First-principles data

ZrAgGe (space group I4/mmm), (001) surface, 14.3 Å film by DFT (PBE) (remark: doubtful: it includes the strain energy of another functional's geometry) → E_surf 1.40 J/m2
VCoSi (space group Pnma), (010) surface, 8.8 Å film by DFT (PBEsol) → mean nearest-neighbor separation 2.275 angstrom, film thickness (nucleus to nucleus) 7.477 angstrom, shortest interatomic distance 2.176 angstrom
Li2TaNbO6 (lithium tantalum niobium oxide) (space group R-3), Sn_Ta defect, 1 of 4 replaced by vdW-DF-C09 (remark: doubtful: the moment doesn't fit the electron count, so bands are partly filled on this k-mesh) → net spin magnetisation per cell 0.672 μ_B, largest local spin magnetic moment μ_spin 0.050 μ_B
Co2Ni3Al5 (space group Cmmm), neutral Ni-on-Al antisite (next to 6 Co and 2 Ni), 40-atom cell by DFT (PBEsol) → average displacement of first-nearest-neighbor atoms away from the defect site -0.002 angstrom, largest displacement magnitude among host-lattice atoms 0.039 angstrom
InGaN2 (space group P3m1), neutral Ga interstitial, 48-atom cell, from the pure elements by PBE+D3(BJ) (remark: doubtful: it includes the strain energy of another functional's geometry) → formation enthalpy 5.22 eV
Li2ClF(110) surface (space group P4/mmm), t_film = 11.9 Å by r²SCAN+D3(BJ) (remark: doubtful: it includes the strain energy of another functional's geometry) → E_surf 0.09 J/m2
Nb3Te4 (niobium telluride) (space group P63/m), (0001) surface plane, t_film = 9.1 Å by PET-OMAD-S (machine-learned potential) → E_surf 0.89 J/m2
ordered Hf0.5Ti0.5Ge(010) surface (space group Amm2), t_film = 7.5 Å by DFT-LDA → mean nearest-neighbor separation 2.642 angstrom, film thickness (nucleus to nucleus) 5.908 angstrom, shortest interatomic distance 2.581 angstrom
TaNbMo4P6 (tantalum niobium molybdenum phosphide) (space group Cm), Sb_P defect (site 2 of 3), 1 of 12 replaced by r2SCAN meta-GGA → density of electronic states g(E) within roughly 0.4 eV on either side of the Fermi level 0.423 states/eV per atom
CsAg3S2 (space group C2/m), Cl substituting for S (site 1 of 2), 12.5% Cl by DFT (PBEsol) → a-axis lattice constant 15.75 angstrom, lattice parameter b 4.217 angstrom, unit cell dimension c 9.097 angstrom, doped-site bond distance d_avg, averaged over the 4 nearest neighbours 2.922 angstrom, relative change in mean atomic volume 1.100 %
Ge6SiC (space group P3m1), Ga substituting for Si, 1 in 4 by DFT (PBE) → density of electronic states g(E) within roughly 0.4 eV on either side of the Fermi level 0.138 states/eV per atom
NaAgF2 (sodium silver fluoride) (space group P4/mmm) by DFT (PBEsol) → crystal density 5.009 g/cc, mean nearest-neighbor separation 2.396 angstrom, mean separation ⟨d⟩ between silver and its 6 closest neighbors 2.410 angstrom, mean separation ⟨d⟩ between sodium and its 6 closest neighbors 2.410 angstrom